[r2SCAN+D3(BJ)] TeAsCl (space group P63mc), sheet, 2 layers: avg. NN distance r_NN = 2.738 Å, distance between the outermost atomic planes = 9.473 Å, avg. interlayer spacing = 6.326 Å
[GGA-PBEsol] GeSe₂ (space group I4̄2d), Li substitutional on Ge, 1 of 10 replaced (remark: doubtful: the moment doesn't fit the electron count, so bands are partly filled on this k-mesh): M_tot per cell = 2.087 Bohr magnetons, maximum local spin moment = 0.184 Bohr magnetons
[HSE12s] Ti5In4Al (space group P4/mmm), (110) surface, 8.3 Å film: DOS within ~0.2 eV of E_F = 0.793 states/eV per atom
[HISS+SOC] BaLaNO (space group Pmc2₁), P substitutional on N, 6.25% P substitution (remark: doubtful: the step to a band edge, which was taken from another method's bands, may not hold here): calculated maximum gap around the Fermi energy = 2.368 eV, calculated energy gap between occupied and unoccupied states = 2.368 eV